First-principles data

According to r²SCAN-D4//ωB97X-D3(BJ), gaseous VO(OMe)3 (name: trimethoxooxovanadium) (remark: not checked against measurements) has an ionisation energy (vertical) of 9.22 eV, an adiabatic ionization energy of 9.21 eV, an EA (vertical) of 0.00 eV, an adiabatic EA of 1.00 eV and a vertical detachment energy of the anion of 1.90 eV.
According to RPBE on rescaled r²SCAN geometries, one carbon atom captured by a single vacancy in platinum (Fm-3m, cubic) (C coordinated by 5 Pt, vacancy formation energy included, C referenced to diamond) (remark: not checked against measurements; run without spin, though r2SCAN would give the crystal moments) has an energy of solution ΔE_sol (ZPE not included) of 1.83 eV.
At the HSE06 level, interstitial H near the a-ZrO2/a-SiO2 interface (on the a-ZrO2 side, 4.6 Å from interface 1, bonds: 1 O at charge +1, 3 Zr at charge -1) (remark: one site in one model; its depth differs with its charge) shows a net spin magnetic moment in charge state -1 of 0.00 μ_B, a minimum bond length at the H atom (H–Zr bond), charge state -1 of 1.976 Å and an IAO partial charge on H (charge state -1) of -0.26 e.
At the RPBE//rev-vdW-DF2 level, the reaction Ti(NH3)Cl4* → Ti(NH3)Cl3* + Cl* on N/Ti-terminated TiN(100) shows an activation energy (Ea) relative to the adsorbed reactant state of 0.91 eV.
According to LDA on r²SCAN+rVV10 geometries, a free-standing (110) film of 6 cation layers cut from tetragonal (P42/nmc) ZrO2 (indexed on a 3.6 × 3.6 × 5.2 Å cell, bare) (remark: not checked against measurements; it may have no barrier to the lower form; only metastable) has a γ_surf (mean of both faces) of 2.15 J m-2, an energy with respect to the bulk monoclinic (P21/c) phase of 647.0 meV per cation and an absolute value of the vacuum-level discontinuity across the film of 0.01 eV.
According to r2SCAN, an O atom (bonded to 1 In, 1 Ga and 2 Zn at 1.89 to 2.37 Å) in amorphous InGaZnO4 cooled from the melt at 270 K/ps (quenched structure 5, no defects) (remark: such values missed their lab check; a learned potential made the glass; the sign means little, as η is near 1) has a ¹⁷O QCC (C_Q) of -1.60 MHz and an EFG tensor asymmetry of 0.95.
At the r2SCAN level, BaRh2Si2 (P21/c, monoclinic) (relaxed using the r2SCAN functional, b the shortest axis and a the longest) shows a ρλ (constant λ, from direction-averaged σ) of 35.1 ×10⁻¹⁶ Ω m².
According to r²SCAN on r²SCAN+rVV10 geometries, a free-standing (100) slab of polar orthorhombic (Pca21) Hf0.5Zr0.5O2 with 6 cation layers (polar direction c, Hf/Zr/Hf/Zr plane sequence, each surface loses 1 O per 26 Å² cell and gains 2 F per O lost) (remark: not checked against measurements) has a γ_surf (mean of both faces, relative to the crystal and free HF and H2O at 0 K) of -0.07 J m-2, an E_rel w.r.t. bulk monoclinic P21/c, HF(g) and H2O(g) at 0 K of 35.6 meV per cation, an energy of the uncleaved crystal above the bulk monoclinic phase (space group P21/c) of 54.6 meV per cation, a reaction energy relative to the bare film per O replaced by 2 F, consuming HF and releasing H2O (negative if favorable) of -2.664 eV and a vacuum level step across the film (positive-polarization side minus negative-polarization side) of -0.20 eV.